| crystal | symmetry | case | functional | remark | length of the shortest B–N bond at the defect center [Å] |
|---|---|---|---|---|---|
| wurtzite AlN | P63mc | B on Al's site next to a vacancy of Al, charge 0, C1 symmetry | HSE06 at r²SCAN's lattice | the ground state's spin is unsure | 1.593 |